DFT results

crystal, space group, system, functional, remark, result
CuPt2AgAl4, Cmmm, fixed CuPt2NiAl4 cell, r2SCAN, -, calculated band gap 0.00 eV
PtZn2Ge, P6_3/mmc, -, r2SCAN, -, density 10.40 g/cm³; mean distance to the nearest neighbour 2.545 Å; lattice constant a 4.295 Å; lattice constant c 7.966 Å; mean distance from the Pt site to its 11 nearest neighbours 2.697 Å
Ni7AuAl4, Pm, -, EAM (force field), -, shear modulus (Hill average) 27.11 GPa; Young's modulus (Hill average) 71.93 GPa; Poisson's ratio (Hill average) 0.327; longitudinal speed of sound in a polycrystal 3.782 km/s; transverse speed of sound in a polycrystal 1.919 km/s; elastic Debye temperature 269.2 K
RuCo2Ni2Al5, R3m, -, r2SCAN, doubtful: it includes the strain energy of another functional's geometry, energy of formation -0.67 eV per atom
Ta3Nb2Rh, P4/mmm, ε_biax = -1.5% in the (001) plane, GAM, -, density of states within about 0.2 eV of the Fermi level 0.836 states/eV per atom
KNbO3, Amm2, under 5 GPa pressure, AM05, -, calculated smallest direct gap 2.649 eV
In4GaP4Bi, R3m, -3% biaxial strain in the (0001) plane, HSE06, -, calculated band gap 0.00 eV
Sb3Al2N3P2, Cm, -, optB88-vdW, doubtful: it includes the strain energy of another functional's geometry, energy of formation -0.17 eV per atom